crystal	system	theory	remark	quadrupole coupling C_Q of ¹⁷O [MHz]	field-gradient asymmetry η
low-density amorphous structure of InGaZnO$_{4}$ at 4.75 grams per cubic centimetre	O atom (bonded to 2 Ga and 1 Zn; 3.79 Å from the defect) at interstitial H (charge -1; as a hydroxyl; nearest metals Zn at 2.5 Å, In at 2.8 Å, Ga at 2.9 Å, In at 2.9 Å and Ga at 3.5 Å)	DFT (r2SCAN)	such values missed their lab check; a learned potential made the glass; it may ionize in a larger cell; metals trap two of the electrons, and in HSE06 such forms are almost never as stable as charge +1; includes a lasting rearrangement of the glass	5.13	0.23